According to r²SCAN shifted to the HSE06 gap, Mg3Al2N4 (space group C2/c) has a long-wavelength limit of the optical refractive index n_∞ of 2.06, a high-frequency dielectric constant of 4.23, a n(589 nm) of 2.11, a long-wavelength birefringence of 0.044, a birefringence (λ = 589 nm) of 0.052 and an Abbe number of 30.